According to r²SCAN, Mn₃CrAl₄B₄ (Cm, monoclinic) (remark: doubtful: it includes the strain energy of another functional's geometry) has an enthalpy of formation of -0.26 eV atom⁻¹. According to GGA-PBEsol, ZrFeSb (P6₃mc, hexagonal) has an enthalpy of formation of -0.48 eV atom⁻¹. At the LDA level, Rb₂TiBr₄I₂ (C2/m, monoclinic) (remark: doubtful: it includes the strain energy of another functional's geometry) shows an enthalpy of formation of -1.64 eV atom⁻¹. At the HSE06 level, Sr₄RhAg₂ (C2/m, monoclinic) (remark: doubtful: it includes the strain energy of another functional's geometry) shows an enthalpy of formation of -0.23 eV atom⁻¹. At the BLYP level, Ta₅Ru (P4/mmm, tetragonal) (remark: doubtful: it includes the strain energy of another functional's geometry) shows an enthalpy of formation of -0.15 eV atom⁻¹. According to GGA-PBEsol, Ag₈SiGe₃S₁₂ (P1, triclinic) has an enthalpy of formation of -0.26 eV atom⁻¹. At the HSE06 level, In₂VO₅ (Cmcm, orthorhombic) (remark: doubtful: it includes the strain energy of another functional's geometry) shows an enthalpy of formation of -1.92 eV atom⁻¹. According to HSE06, MgScRhPt (F-43m) (remark: doubtful: it includes the strain energy of another functional's geometry) has an enthalpy of formation of -1.13 eV atom⁻¹. At the N12 level, YFeF₆ (Fm3̄m, cubic) (remark: doubtful: it includes the strain energy of another functional's geometry) shows an enthalpy of formation of -3.14 eV atom⁻¹. At the WC level, MgHgS2 (Pmn21) shows an enthalpy of formation of -0.98 eV atom⁻¹. At the r²SCAN level, Pd₂Cu₇Al₂Sn (Imm2, orthorhombic) (remark: doubtful: it includes the strain energy of another functional's geometry) shows an enthalpy of formation of -0.25 eV atom⁻¹. According to r²SCAN, RbSnInCl₆ (P312, trigonal) has an enthalpy of formation of -1.51 eV atom⁻¹. At the r2SCAN+rVV10 level, NbWO₄ (I4₁md, tetragonal) shows an enthalpy of formation of -2.46 eV atom⁻¹. According to MACE-MPA-0 (machine-learned potential), HfZrTiSe₆ (Cm, monoclinic) (remark: doubtful: it includes the strain energy of another functional's geometry) has an enthalpy of formation of -1.25 eV atom⁻¹. At the GGA-PBEsol level, BaMgSi (Pnma, orthorhombic) shows an enthalpy of formation of -0.38 eV atom⁻¹. At the SevenNet-l3i5 (machine-learned potential) level, TaNi₂Ga (Fm3̄m, cubic) shows an enthalpy of formation of -0.36 eV atom⁻¹. At the GGA-PBEsol level, Pt₄NiCo₅ (Cmmm, orthorhombic) shows an enthalpy of formation of -0.06 eV atom⁻¹. When BeO (P63mc) is measured, the formation enthalpy is -610.9 kJ/mol, or -3.166 eV/atom (298 K). At the LDA level, beryllium oxide (BeO) (F4̄3m, cubic) shows an enthalpy of formation of -3.08 eV atom⁻¹. At the BEEF-vdW level, Ag₃Zn₂F₈ (C2/m, monoclinic) (remark: doubtful: it includes the strain energy of another functional's geometry) shows an enthalpy of formation of -1.65 eV atom⁻¹. According to SevenNet-l3i5 (machine-learned potential), Ba4GeTeI2 (P2/m) has an enthalpy of formation of -1.43 eV atom⁻¹. According to GGA-PBEsol, Ta₆W₅Co (Immm, orthorhombic) has an enthalpy of formation of -0.09 eV atom⁻¹. According to r2SCAN+D3(BJ), TiPtO₄ (I4₁md, tetragonal) has an enthalpy of formation of -1.97 eV atom⁻¹. According to r2SCAN+D3(BJ), a 2D sheet of V₂CdBr₆ (C2/m, monoclinic) (1L nanosheet) (remark: not the ground state) has an enthalpy of formation of -1.31 eV atom⁻¹. According to GGA-PBEsol, Au₂GeBi₂ (P1̄, triclinic) has an enthalpy of formation of 0.00 eV atom⁻¹. According to GGA-PBEsol, Pd₄Te (P4̄2₁c, tetragonal) has an enthalpy of formation of -0.18 eV atom⁻¹. At the SevenNet-0 (machine-learned potential) level, La₃Rh₂PtSn₃ (P6̄2m, hexagonal) shows an enthalpy of formation of -0.95 eV atom⁻¹. According to HSE06, WCo₃Al₂ (P4/mmm, tetragonal) (remark: doubtful: it includes the strain energy of another functional's geometry) has an enthalpy of formation of -0.14 eV atom⁻¹. According to HSE06, magnesium zirconate (MgZrO₃) (R3c, rhombohedral) has an enthalpy of formation of -3.29 eV atom⁻¹. At the PET-OMAD-S (machine-learned potential) level, Hf₂Te₃ (P2₁/m, monoclinic) shows an enthalpy of formation of -0.81 eV atom⁻¹. According to r²SCAN, Ba₂SnSiS₆ (C2, monoclinic) has an enthalpy of formation of -1.41 eV atom⁻¹. At the r²SCAN level, Ba₃Ag₂Au₂In₂ (Cm, monoclinic) shows an enthalpy of formation of -0.54 eV atom⁻¹. At the HSE06 level, Pb₄SnSe₄Te (Cm, monoclinic) shows an enthalpy of formation of -0.53 eV atom⁻¹.